Computed values

compound & symmetry & system & functional & result \\
\hline
Ge2N2O & Cmc21 & - & GGA-PBEsol & maximum distance from O to its first-shell neighbors 1.782 Å \\
kappa-Al2O3 & - & +1% isotropic strain within the (001) plane & r²SCAN & maximum distance from O to its first-shell neighbors 2.238 Å; ε_zz (z normal to the (001) plane) -0.693 % \\
GeSiN2O & Cm & -1% uniaxial strain along [100] & GGA-PBE & maximum distance from O to its first-shell neighbors 1.777 Å; mean transverse strain ε_trans 0.174 % \\
TaNbO5 & Pm & -3% strain applied along the [001] axis & GGA-PBE & maximum distance from O to its first-shell neighbors 2.150 Å; mean transverse strain ε_trans 1.060 % \\